First-principles data

| Compound | Theory | Remark | Migration energy of the Pd interstitial or interstitialcy along [001] [eV] | Migration energy of the Pd interstitial or interstitialcy along [1-30] [eV] |
|---|---|---|---|---|
| Pd diffusion along the Σ5(310)[001] STGB in fcc Rh | PBEsol | the same calculation in r2SCAN missed its lab check; may depend on the cell's width | 0.58 | 0.73 |